Calculated properties

PET-MAD-S 1.6 (machine-learned potential) gives orthorhombic MgZnLa₂Sn₂ [Immm, orthorhombic] an E_form of -0.6 eV per atom.
vdW-DF predicts that BaCu2Bi4 [Cmmm] (+1.6% biaxial strain in the (010) plane) has an electronic DOS in a window of about ±0.2 eV centered on the Fermi energy of 0.501 states/eV per atom.
DFT-LDA gives rhombohedral CoRhCl₆ [R3̄, rhombohedral] (P = 12 GPa) (remark: doubtful: the gap is so narrow that the bands may be crossed or inverted) a calculated lowest direct bandgap of 0.062 eV.
DFT (PBEsol) gives tetragonal Ru₇Ir [P4/mmm, tetragonal] an electronic DOS in a window of about ±0.2 eV centered on the Fermi energy of 1.490 states/eV per atom, a spin polarization P close to the Fermi level of -1.50 % and a max. atomic spin moment m_s of 0.577 μ_B.